crystal & symmetry & case & method & remark & result & measured \\
\hline
MoF$_3$ & C2/m & - & r2SCAN & - & calculated band-gap energy 0.83 eV & - \\
LiGaSTe & Cc & - & r2SCAN & - & volume 24.7 A^3/atom & - \\
InGa$_2$Ge & P4/mmm & - & PBEsol & doubtful & D(E) averaged from about 0.2 eV below to about 0.2 eV above E$_F$ 0.373 states/eV per atom; mean magnitude of the group velocity on the Fermi surface 11.93 10⁵ m/s & - \\
NaLaIn2Cl6 & R3 & - & rev-vdW-DF2 & - & volume 30.7 A^3/atom & - \\
PdAuNi$_2$Sn$_8$ & I4/mmm & - & PBEsol & - & ΔH$_f$ -0.25 eV atom⁻¹ & - \\
Sn$_3$S$_2$Se$_4$ & P-3m1 & - & LDA & without LO-TO splitting & top zone-centre optical mode 317 cm^-1 & - \\
InSnI$_2$Br & Cm & - & r2SCAN & - & directionally averaged hole effective mass (harmonic mean) 0.616 m0; largest normal-mode wavenumber at the simulation cell's Brillouin-zone center 162.5 cm^-1; alloy formation enthalpy from the C2/m parent compounds InSnI$_3$ and InSnBr$_3$ 5.192 meV per atom & - \\
MgSc$_2$Pt$_2$ & Immm & - & AM05 & - & ΔH$_f$ -0.93 eV atom⁻¹ & - \\
TiRhCoZn & F-43m & 20 GPa & HSE06 & - & lowest zone-center optical phonon frequency (negative if imaginary) 265.2 cm^-1 & - \\
AlGaTeSe$_2$ & Cm & - & HSE06+D3(BJ) & - & largest normal-mode wavenumber at the simulation cell's Brillouin-zone center 360.4 cm^-1 & - \\
YSc$_2$In$_2$N$_5$ & I4/mmm & - & HSE06 & - & calculated E$_g$^dir 1.684 eV & - \\
Au$_2$Ag$_2$SnSb & I4mm & - & SOGGA11 & - & volume 20.9 A^3/atom & - \\
In$_2$Ga$_4$AsP$_3$Sb$_2$ & C2 & - & r2SCAN & - & average distance from the Ga site to its 4 nearest neighbors 2.479 Å & - \\
NaAgYInI$_6$ & R3 & biaxially strained by -2% in the (0001) plane & MN15 & - & calculated band-gap energy 4.71 eV & - \\
FeGa & Cmcm & - & r2SCAN & not the ground state & net magnetization 1.16 Bohr magnetons per atom & - \\
Li$_2$S & Pnma & (100)-plane biaxial strain: -1.5%, cell clamped out of plane & mTASK & - & calculated E$_g$^dir 6.429 eV & - \\
Nb4Ru & I4/m & - & PBEsol & - & elastic stiffness c33 345.0 GPa; elastic stiffness c44 60.81 GPa; ν$_H$ 0.340; aggregate compressional wave velocity V$_P$ 5.759 km s⁻¹; v$_t$ (polycrystal) 2.835 km s⁻¹; θ$_D$ from the mean sound velocity 371.5 K & Nb0.8Ru0.2 (alloy, Im-3m): Debye temperature = 330 K \\
RbLi2Bi & R-3m & - & PBEsol+D3(BJ) & - & ΔH$_f$ -0.50 eV atom⁻¹ & - \\
Sc$_2$AsSe & P6$_3$/mmc & - & PET-OMat-S (machine-learned potential) & - & bulk elastic modulus 79 GPa & - \\
AuAgCl$_6$ & R-3 & (0001)-plane biaxial strain: -1.5%, cell clamped out of plane & PBEsol & - & lowest zone-center optical phonon frequency (negative if imaginary) 56.11 cm^-1 & - \\
BiGaO3 & Cm & - & r²SCAN+D4 & - & directionally averaged hole effective mass (harmonic mean) 0.912 m0 & - \\
ordered RuRh$_2$In$_{0.5}$Ga$_{2.5}$ & I4/mmm & - & PBEsol & - & ΔH$_f$ -0.53 eV atom⁻¹ & - \\
InAl$_2$P$_2$As & P3m1 & (10-10)-plane biaxial strain: +4.5%, cell clamped out of plane & r2SCAN & - & strain-induced change in total energy 49.48 meV per atom; half-trace of the in-plane stress tensor (compression negative) 6.992 GPa & - \\
Au$_3$Ag$_4$ & Immm & - & EAM (force field) & - & lowest zone-center optical phonon frequency (negative if imaginary) 34.82 cm^-1 & - \\
AuGeSb & P3m1 & - & r2SCAN & - & lattice constant a 3.906 Å; c-axis lattice parameter 4.972 Å; theoretical density 9.894 g/cm^3; average nearest-neighbor distance ⟨d$_{NN}$⟩ 2.699 Å; average distance between Sb and its 6 nearest neighbours 2.883 Å & - \\
YBiS$_2$Se & P2/m & - & GLLB-SC & doubtful & directionally averaged hole effective mass (harmonic mean) 1.275 m0 & - \\
K2CdGeO4 & I-4 & - & r²SCAN+D3(BJ) & without LO-TO splitting & top zone-centre optical mode 755 cm^-1 & - \\
MgZn5S2Te4 & Cm & - & r2SCAN & - & conduction-band effective mass 0.15 m0 & - \\
HfZr$_2$Au & P4/mmm & - & LDA & - & D(E) averaged from about 0.2 eV below to about 0.2 eV above E$_F$ 0.714 states/eV per atom; mean magnitude of the group velocity on the Fermi surface 2.830 10⁵ m/s & - \\
ordered MgSn$_{0.5}$Ge$_{0.5}$O$_3$ & C2/m & - & SCAN+rVV10 & - & volume 9.9 A^3/atom & - \\
NiO$_2$ & P6$_3$mc & biaxially strained by +1.5% in the (0001) plane & optB86b-vdW+U & without LO-TO splitting & top zone-centre optical mode 650 cm^-1 & - \\
In$_3$B$_2$AsSb$_4$ & R3m & - & vdW-DF3-opt1 & - & D(E) averaged from about 0.2 eV below to about 0.2 eV above E$_F$ 0.126 states/eV per atom & - \\